| formula | system | method | remark | result |
|---|---|---|---|---|
| β-Si3N4(0001) surface with 6.0 NH2 and 6.0 NH groups per nm² | surface N atom (bonded to 2 Si, and to Si of the adsorbate; 1.4 Å below the adsorbate-free surface's top heavy atom) beside the adsorbed product of the step N-H* + N-SiHCl2* → (N)2SiHCl* + HCl (earlier: SiHCl3 binds at N-H and loses Cl as HCl), surface concentration Γ = 0.67 nm⁻² | r2SCAN ΔSCF on r2SCAN+rVV10 geometries | its lab check passed, but had no case like this; the product may have lower forms | BE(N 1s) relative to E_vac of the surface prior to adsorption (single-line experimental calibration) 401.00 eV; N 1s BE shift from the substrate signal 0.58 eV; N 1s CLS in the initial-state approximation, relative to the substrate peak 0.50 eV; ΔBE_final(N 1s) vs. substrate peak 0.08 eV |
| amorphous SiO2 with 4.1 OH groups/nm² | N atom (in a molecule with no bond to the surface; bonded to 2 N; accepting an H bond from O) of intact adsorbed benzotriazole, surface concentration Γ = 0.69 nm⁻² | PBEsol ΔSCF on r2SCAN+rVV10 geometries | its lab check passed, but had no case like this; one small patch, and a learned potential made the glass; the surface is metastable, as it has a lower form | BE(N 1s) relative to E_vac of the surface prior to adsorption (single-line experimental calibration) 406.39 eV |
| bare (0001)-oriented ruthenium surface | N atom (in C8H24N4Ta; bonded to 2 C and Ta, and to Ru of the surface; one of 3 alike) of the adsorbed product of the step Ta(NMe2)5 → Ta(NMe2)4* + NMe2*, surface concentration Γ = 0.99 nm⁻² | r2SCAN ΔSCF on r2SCAN+rVV10 geometries | its lab check passed, but had no case like this; the product may have lower forms | N 1s BE (vs. EF, one-point calibration to experiment) 399.06 eV |
| clean TiN(100) slab | N atom (in N2; bonded to N) of reacted N2O (split into N2 (on Ti) and O (on Ti)), surface concentration Γ = 0.86 nm⁻² | PBEsol ΔSCF on r2SCAN+rVV10 geometries | its lab check passed, but had no case like this; other products may be lower | N 1s BE (vs. EF, one-point calibration to experiment) 399.72 eV; N 1s BE shift from the substrate signal 2.29 eV |
| Ir(111), with a quarter layer of O in fcc hollows (2×2) | N atom (bonded to 2 C and Ta; N-C 1.40 to 1.46 Å, N-Ta 2.07 Å; one of 3 alike) of intact adsorbed Ta(NMe2)5, coverage 0.98 per nm² | r2SCAN ΔSCF on r2SCAN+rVV10 geometries | its lab check passed, but had no case like this; at best metastable, as a reacted form is lower | N 1s BE (vs. EF, one-point calibration to experiment) 397.71 eV |
| pristine CoSi2(111) terminated by a complete Si–Co–Si triple layer | N atom (bonded to 2 H and C, and to Si of the surface) of intact adsorbed aniline, surface concentration Γ = 0.91 nm⁻² | r2SCAN ΔSCF on r2SCAN+rVV10 geometries | its lab check passed, but had no case like this | N 1s BE (vs. EF, one-point calibration to experiment) 400.97 eV |
| gaseous 1-dimethylamino-2-propanol (Hdmap) | N atom (bonded to 3 C), molecule in vacuo | r2SCAN ΔSCF on r2SCAN+rVV10 geometries | - | N 1s XPS binding energy on the vacuum scale with single-line experimental calibration 404.95 eV; N 1s binding energy shift relative to N bonded to 3 H in gas-phase NH3 -0.57 eV; ΔBE_initial(N 1s) vs. N bonded to 3 H in NH3(g) 0.89 eV; electronic relaxation part of the nitrogen 1s XPS shift, referenced to N attached to 3 H in NH3 vapour -1.46 eV |
| clean AlN(10-10) slab | surface N atom (bonded to 4 Al; 0.8 Å below the surface's top heavy atom; one of 6 alike) | HSE06 ΔSCF on r2SCAN+rVV10 geometries | its lab check passed, but had no case like this | N 1s XPS binding energy on the vacuum scale with single-line experimental calibration 401.72 eV; N 1s BE shift from the substrate signal 0.60 eV |
| clean amorphous InGaZnO4 | N atom (in C6H18N3Ti; bonded to 2 C and Ti, and to Zn of the surface; one of 2 alike) of reacted Ti(NMe2)4 (split into C6H18N3Ti (on O and Zn) and C2H6N (on Ga)), surface concentration Γ = 0.86 nm⁻² | r2SCAN ΔSCF on r2SCAN+rVV10 geometries | its lab check passed, but had no case like this; one small patch, and a learned potential made the glass; other products may be lower | BE(N 1s) relative to E_vac of the surface prior to adsorption (single-line experimental calibration) 404.69 eV |
| bare (111)-oriented rhodium surface | N atom (bonded to H and 2 Si) of intact adsorbed SiMe3(NHSiMe3), surface concentration Γ = 1.01 nm⁻² | RPBE ΔSCF on r2SCAN+rVV10 geometries | its lab check passed, but had no case like this; at best metastable, as a reacted form is lower | N 1s BE (vs. EF, one-point calibration to experiment) 397.23 eV |
| bare NiSi(010), in the setting Pnma, whose b is the shortest axis | N atom (in C6H18N3Si; bonded to 2 C and Si, and to Si of the surface) of reacted SiH(NMe2)3 (split into C6H18N3Si (on Si) and H (on Ni)), coverage 0.89 per nm² | PBEsol ΔSCF on r2SCAN+rVV10 geometries | its lab check passed, but had no case like this; the thin slab distorts; the surface is metastable, as it has a lower form; other products may be lower | N 1s BE (vs. EF, one-point calibration to experiment) 400.25 eV |
| a-HfO2/a-InGaZn4O7 stack | added N atom (bonded to 1 Ga at 1.90 Å and 3 Zn at 1.92 to 2.04 Å; 1.5 Å into the amorphous InGaZn4O7 from the interface) at an O vacancy with 2 N in place of 2 O beside it (charge 0; 1.1 Å into the amorphous InGaZn4O7 from the interface) in a stack | HSE06 ΔSCF | atoms' shifts narrowly missed their lab check; one small model of the interface; includes a wider rearrangement of the stack | N 1s binding energy relative to the valence band maximum of amorphous InGaZn4O7, calibrated to one measured peak 393.92 eV |